Calculated properties

1. InGa3P2As2 (space group P3m1), at 1 GPa: r²SCAN V/N 22.5 Å^3/atom